PBEsol predicts that Sb interstitial migration in AlN (path: the lowest for long-range travel within one plane, charge -1) (remark: depends on the cell's size; a rival form or path lies close; not checked against measurements) has a ΔP$_{min}$, lowest principal value of the transition-state elastic dipole tensor less the orientational average of the ground-state one (P > 0 for expansion) of -6.4 eV, a second-largest eigenvalue of the migration dipole tensor P$_{sad}$ − ⟨P$_{gs}$⟩, ground state averaged over its orientations, positive sign for dilation of -6.3 eV and a largest eigenvalue of ΔP$_{ij}$ = P$_{ij}$(saddle) − ⟨P$_{ij}$(ground state)⟩ averaged over orientations (positive for lattice expansion) of 19.4 eV.
PBEsol predicts that N migration by the interstitial mechanism in Ta (Im-3m) (path: the lowest for long-range travel) (remark: this method missed its lab check) has a ΔP$_{min}$, lowest principal value of the transition-state elastic dipole tensor less the orientational average of the ground-state one (P > 0 for expansion) of 0.0 eV, a second-largest eigenvalue of the migration dipole tensor P$_{sad}$ − ⟨P$_{gs}$⟩, ground state averaged over its orientations, positive sign for dilation of 4.6 eV and a largest eigenvalue of ΔP$_{ij}$ = P$_{ij}$(saddle) − ⟨P$_{ij}$(ground state)⟩ averaged over orientations (positive for lattice expansion) of 4.6 eV.
r²SCAN gives Ru migration by the interstitial mechanism in 4H-SiC (P63mc) (path: the lowest for long-range travel within one plane, charge +2) (remark: a rival form or path lies close; not checked against measurements) a ΔP$_{min}$, lowest principal value of the transition-state elastic dipole tensor less the orientational average of the ground-state one (P > 0 for expansion) of -1.7 eV, a second-largest eigenvalue of the migration dipole tensor P$_{sad}$ − ⟨P$_{gs}$⟩, ground state averaged over its orientations, positive sign for dilation of 8.3 eV and a largest eigenvalue of ΔP$_{ij}$ = P$_{ij}$(saddle) − ⟨P$_{ij}$(ground state)⟩ averaged over orientations (positive for lattice expansion) of 17.8 eV.
r²SCAN predicts that C interstitial migration in rhombohedral LaAlO$_{3}$ (path: the lowest for long-range travel within one plane, charge +4) (remark: rough, as the host's stress is far from linear; a rival form or path lies close; depends on the cell's size; not checked against measurements) has a ΔP$_{min}$, lowest principal value of the transition-state elastic dipole tensor less the orientational average of the ground-state one (P > 0 for expansion) of -10.4 eV, a second-largest eigenvalue of the migration dipole tensor P$_{sad}$ − ⟨P$_{gs}$⟩, ground state averaged over its orientations, positive sign for dilation of 1.9 eV and a largest eigenvalue of ΔP$_{ij}$ = P$_{ij}$(saddle) − ⟨P$_{ij}$(ground state)⟩ averaged over orientations (positive for lattice expansion) of 23.4 eV.
PBEsol predicts that O migration by the vacancy mechanism in θ-TaN (P-6m2) (path: the lowest for long-range travel within one plane, on N's site, paired with a vacancy of N) (remark: a rival form or path lies close; not checked against measurements) has a ΔP$_{min}$, lowest principal value of the transition-state elastic dipole tensor less the orientational average of the ground-state one (P > 0 for expansion) of -0.6 eV, a second-largest eigenvalue of the migration dipole tensor P$_{sad}$ − ⟨P$_{gs}$⟩, ground state averaged over its orientations, positive sign for dilation of 4.2 eV and a largest eigenvalue of ΔP$_{ij}$ = P$_{ij}$(saddle) − ⟨P$_{ij}$(ground state)⟩ averaged over orientations (positive for lattice expansion) of 12.3 eV.
r²SCAN gives $\mathrm{V_{Rh}}$-mediated $\mathrm{Mg_{Rh}}$ diffusion in Rh (path: the lowest for long-range travel) (remark: the same calculation in PBEsol missed its lab check) a ΔP$_{min}$, lowest principal value of the transition-state elastic dipole tensor less the orientational average of the ground-state one (P > 0 for expansion) of -1.3 eV, a second-largest eigenvalue of the migration dipole tensor P$_{sad}$ − ⟨P$_{gs}$⟩, ground state averaged over its orientations, positive sign for dilation of 2.9 eV and a largest eigenvalue of ΔP$_{ij}$ = P$_{ij}$(saddle) − ⟨P$_{ij}$(ground state)⟩ averaged over orientations (positive for lattice expansion) of 13.6 eV.
RPBE predicts that $\mathrm{V_{Ti}}$-mediated $\mathrm{Ge_{Ti}}$ diffusion in C54-TiSi$_{2}$ (path: the lowest for long-range travel along one line) (remark: a rival form or path lies close; not checked against measurements) has a ΔP$_{min}$, lowest principal value of the transition-state elastic dipole tensor less the orientational average of the ground-state one (P > 0 for expansion) of 6.6 eV, a second-largest eigenvalue of the migration dipole tensor P$_{sad}$ − ⟨P$_{gs}$⟩, ground state averaged over its orientations, positive sign for dilation of 12.3 eV and a largest eigenvalue of ΔP$_{ij}$ = P$_{ij}$(saddle) − ⟨P$_{ij}$(ground state)⟩ averaged over orientations (positive for lattice expansion) of 15.0 eV.
PBEsol gives $\mathrm{V_{O}}$-mediated $\mathrm{N_{O}}$ diffusion in wurtzite BeO (No. 186) (path: the lowest for long-range travel within one plane, charge +1) (remark: a rival form or path lies close; not checked against measurements) a ΔP$_{min}$, lowest principal value of the transition-state elastic dipole tensor less the orientational average of the ground-state one (P > 0 for expansion) of -7.5 eV, a second-largest eigenvalue of the migration dipole tensor P$_{sad}$ − ⟨P$_{gs}$⟩, ground state averaged over its orientations, positive sign for dilation of 2.7 eV and a largest eigenvalue of ΔP$_{ij}$ = P$_{ij}$(saddle) − ⟨P$_{ij}$(ground state)⟩ averaged over orientations (positive for lattice expansion) of 8.1 eV.
r²SCAN gives V migration by the vacancy mechanism in Al (Fm-3m) (path: the lowest for long-range travel, on Al's site, paired with a vacancy of Al) (remark: the same calculation in PBEsol missed its lab check) a ΔP$_{min}$, lowest principal value of the transition-state elastic dipole tensor less the orientational average of the ground-state one (P > 0 for expansion) of -1.3 eV, a second-largest eigenvalue of the migration dipole tensor P$_{sad}$ − ⟨P$_{gs}$⟩, ground state averaged over its orientations, positive sign for dilation of 1.5 eV and a largest eigenvalue of ΔP$_{ij}$ = P$_{ij}$(saddle) − ⟨P$_{ij}$(ground state)⟩ averaged over orientations (positive for lattice expansion) of 7.9 eV.
HSE06 gives $\mathrm{V_{O}}$-mediated $\mathrm{C_{O}}$ diffusion in corundum (Al$_{2}$O$_{3}$) (path: the lowest for long-range travel, charge 0) (remark: a rival form or path lies close; not checked against measurements) a ΔP$_{min}$, lowest principal value of the transition-state elastic dipole tensor less the orientational average of the ground-state one (P > 0 for expansion) of -15.6 eV, a second-largest eigenvalue of the migration dipole tensor P$_{sad}$ − ⟨P$_{gs}$⟩, ground state averaged over its orientations, positive sign for dilation of 8.8 eV and a largest eigenvalue of ΔP$_{ij}$ = P$_{ij}$(saddle) − ⟨P$_{ij}$(ground state)⟩ averaged over orientations (positive for lattice expansion) of 27.7 eV.
HSE06 predicts that Cu interstitial migration in ferroelectric orthorhombic HfO$_{2}$ (path: the lowest for long-range travel along one line, charge +2) (remark: the supercell may bias an open shell's anisotropy; not checked against measurements) has a ΔP$_{min}$, lowest principal value of the transition-state elastic dipole tensor less the orientational average of the ground-state one (P > 0 for expansion) of -7.7 eV, a second-largest eigenvalue of the migration dipole tensor P$_{sad}$ − ⟨P$_{gs}$⟩, ground state averaged over its orientations, positive sign for dilation of 0.3 eV and a largest eigenvalue of ΔP$_{ij}$ = P$_{ij}$(saddle) − ⟨P$_{ij}$(ground state)⟩ averaged over orientations (positive for lattice expansion) of 16.3 eV.
r²SCAN predicts that W migration by the interstitial mechanism in diamond cubic Si (Fd-3m) (path: the lowest for long-range travel, charge +1) (remark: a change of spin could lower the barrier; this method missed its lab check) has a ΔP$_{min}$, lowest principal value of the transition-state elastic dipole tensor less the orientational average of the ground-state one (P > 0 for expansion) of 6.5 eV, a second-largest eigenvalue of the migration dipole tensor P$_{sad}$ − ⟨P$_{gs}$⟩, ground state averaged over its orientations, positive sign for dilation of 6.5 eV and a largest eigenvalue of ΔP$_{ij}$ = P$_{ij}$(saddle) − ⟨P$_{ij}$(ground state)⟩ averaged over orientations (positive for lattice expansion) of 9.2 eV.